Computed values

With r2SCAN+D3(BJ), we obtain for Cl incorporated on the Se sublattice in CdI2-type SnSe₂ (1 of 18 replaced) (remark: doubtful) a substitution energy of -0.8 eV.